DFT results

crystal; space group; system; functional; harmonic mean of the directional hole effective masses [mₑ]
TaNbO5; Pm; +2% uniaxial strain along [100]; rev-vdW-DF2; 1.987